DFT results

[r2SCAN+rVV10] H-covered Si(001)-2×1 with unrebonded SB steps, reaction Si3H8(g) + H* → SiH3* + Si2H6(g) (exchange with a surface group; the molecule's Si atom gives one of its own H atoms to the leaving group, and takes the surface's) at a surface Si atom at a step's edge, 4.73 nm² cell: ZPE contribution to the surface reaction barrier E_a, referenced to the adsorbed reactant = -0.04 eV, ZPE correction to the apparent activation barrier, measured from the separated reactants = -0.01 eV, zero-point vibrational contribution to ΔE_ads in the pre-reaction state = 0.03 eV, ZPE(separated products) − ZPE(separated reactants) = 0.01 eV